Mo(110)-(2×1) with 0.5 ML of O in threefold hollow sites, surface Mo atom (bonded to O and 10 Mo, and to 2 O and Ru of the adsorbate; 1.0 Å below the adsorbate-free surface's top heavy atom) beside reacted RuO4 (split into O3Ru (on Mo) and O (on Mo)), coverage 0.89 per nm² by r2SCAN+rVV10 (remark: other products may be lower) => Mo–O bond length 2.02 Å, smallest bond length d(Mo–Mo) 2.61 Å, maximum Mo–Mo bond length 3.26 Å, d_min(Mo_surf–O_ads) 2.11 Å, maximum Mo–O bond distance to the adsorbate 2.12 Å, length of the Mo-Ru bond to the adsorbed species 2.66 Å